formula	space group	case	method	remark	result
TeAsI	P21/m	sheet, 1 layer	r2SCAN+D3(BJ)	-	electron affinity χ 4.34 eV
CaWO$_{4}$ (calcium tungstate)	C2/c, monoclinic	Ta$_\text{W}$ defect, sublattice concentration 1/4	HSE06	-	computed largest E$_{g}$ near the Fermi energy 4.792 eV; computed occupied-unoccupied gap 0.301 eV; net spin magnetization integrated over the cell 1 μB; max. atomic spin moment m$_{s}$ 0.330 μB
NbTi$_{2}$Si$_{2}$	P4/mbm, tetragonal	Sc$_\text{Ti}$ defect, sublattice concentration 1/12	r²SCAN	-	substitutional energy 0.47 eV
CdZn3S2Se2	P-4m2	P substituting for S, 1 in 8	HSE06	-	substitutional energy 2.69 eV
Zn$_{4}$Cd$_{2}$S$_{3}$Se$_{3}$	Pm, monoclinic	Hg$_\text{Zn}$ defect (site 1 of 4), sublattice concentration 1/8	SevenNet-l3i5+D3(BJ) (machine-learned potential)	-	substitutional energy 1.19 eV
Au$_{3}$RhHf$_{2}$	P4mm, tetragonal	-	HSE06	-	computed energy gap 0.00 eV
Pd$_{2}$Sc$_{3}$Mg	P4/mmm, tetragonal	(110)-oriented surface, t$_{film}$ = 7.1 Å	r2SCAN+D3(BJ)-ATM	-	workfunction 3.65 eV
V$_{3}$Ti$_{5}$C$_{4}$	Cm, monoclinic	neutral Va$_\text{Ti}$ defect (site 2 of 5), 36 atoms per supercell, pure elements as reference	r²SCAN	-	E$_{f}$ 5.06 eV
BeHg2Te3	Cmc21	(100) surface, 19.6 Å film	HISS	-	electron affinity χ 3.70 eV
TaPbSeS	C2/m	-	PBEsol	-	computed energy gap 0.00 eV
ordered Sb$_{2}$S$_{0.5}$Te$_{2.5}$	-	freestanding sheet	HISS	doubtful	VBM depth below vacuum 5.26 eV
rock-salt indium monoselenide	-	Hf$_\text{In}$ defect, sublattice concentration 1/16	r²SCAN	-	a-axis length 5.888 Å; avg. dopant–NN distance (6 neighbors) 2.703 Å; relative change in volume per atom 1.184 %